Calculated properties

| Formula | Symmetry | Case | Functional | Remark | Result |
|---|---|---|---|---|---|
| LiBaGe2 | Pnma | relaxed using the r2SCAN functional, b the shortest axis and c the longest | HSE06 | - | Sharvin conductance per unit area through the (111) plane 0.217 ×10¹⁵ S/m² |
| amorphous In-Zn-O with In:Zn = 5:1 | - | In atom (neighbours O at 2.01, 2.14, 2.19 and 2.25 Å; H at 1.83 Å; nearest metal In at 3.22 Å; 1.83 Å from the defect) at an O vacancy holding one H (charge +1; as H on metal; the missing O was bonded to 3 In and 1 Zn; nearest metals In at 2.0 Å, Zn at 2.5 Å, In at 2.6 Å, In at 2.8 Å and In at 3.0 Å) | r2SCAN | such values missed their lab check, which had only other elements; a learned potential made the glass; the sign means little, as η is near 1 | ¹¹⁵In nuclear quadrupole coupling constant (C_Q) 193 MHz; quadrupolar asymmetry parameter η_Q 0.94 |
| amorphous HfO2 with 6.7 OH per 100 Å² of surface | - | H2 adsorbed on a full inhibitor layer of trimethoxy(propyl)silane (bound by Si(nPr)(OMe)3 + H* → SiC5H13O2* + CH4O; 2.5 per nm²), 1.19 nm² periodic slab, gas held at 10 Pa | transition-state theory on r2SCAN+rVV10 | this method missed its lab check on layers' densities and losses; one patch of a glass that a learned potential made; the reference surface relaxed to a lower form | log10 of the fractional coverage of physisorbed or chemisorbed intact molecules in equilibrium with the gas at 250 °C, not counting reactions -6.8 |
| OSG network (SiCOH) of composition Si32C16O48H32 whose bridging units are 25% CH2 | - | reaction Si-O + HCl → Si-Cl + H-O of one molecule with one Si-O bond, at one 1.63 Å bond picked for a low product, with the attacked Si bonded to 3 O and 1 C, and the leaving O to 2 Si at an angle of 148° to the bond, at the transition state | r2SCAN+rVV10 | the glass is a bond-switching model | Bader charge on the attacked Si atom 3.03 e; Bader charge on the leaving O atom -1.48 e; net atomic charge of the molecule's Cl from Bader analysis -0.74 e; partial charge (Bader) on the transferred H 0.64 e |